Q: What does PBEsol give for monoclinic HfTi₃O₈ [Cm] (+2% biaxial strain in the (100) plane, other dimensions held)?
A: The energy relative to the unstrained cell is 11.96 meV/atom and the mean in-plane stress, positive in tension is 7.887 GPa.

Q: What does PET-OMat-S (machine-learned potential) give for monoclinic ScGa₂AlN₄ [Pm] (+4.5% shear strain between [100] and [010])?
A: The energy relative to the unstrained cell is 6.141 meV/atom and the shear stress is 3.542 GPa.

Task: estimate the MACE-MPA-0 (machine-learned potential) result for monoclinic MgSiO₃ [P2₁/c] (+3% biaxial strain in the (100) plane, other dimensions held).
Answer: energy relative to the unstrained cell 6.476 meV/atom and mean in-plane stress, positive in tension 3.468 GPa

Q: What does MACE-MPA-0 (machine-learned potential) give for orthorhombic Ge₂N₂O [Imm2] (-1% biaxial strain in the (100) plane)?
A: The energy relative to the unstrained cell is 1.509 meV/atom and the mean in-plane stress, positive in tension is -1.755 GPa.

Q: What does PBEsol give for rhombohedral IrPtGe₂Si₂ [R3̄m] (-1.2% biaxial strain in the (0001) plane) (remark: doubtful)?
A: The energy relative to the unstrained cell is 3.050 meV/atom.

Task: estimate the PBEsol result for trigonal Ga₂Al₄AsBi₅ [P3m1] (+1% biaxial strain in the (11-20) plane).
Answer: energy relative to the unstrained cell 1.400 meV/atom and mean in-plane stress, positive in tension 0.843 GPa

Task: estimate the vdW-DF3-opt2 result for hexagonal Y₃Sc₃RhPbSi [P6̄] (-1.2% biaxial strain in the (0001) plane).
Answer: energy relative to the unstrained cell 2.365 meV/atom and mean in-plane stress, positive in tension -1.228 GPa

Q: What does SevenNet-l3i5+D3(BJ) (machine-learned potential) give for Cd5BeS3Te3 [Cm] (-3.6% biaxial strain in the (001) plane)?
A: The energy relative to the unstrained cell is 11.93 meV/atom and the mean in-plane stress, positive in tension is -1.950 GPa.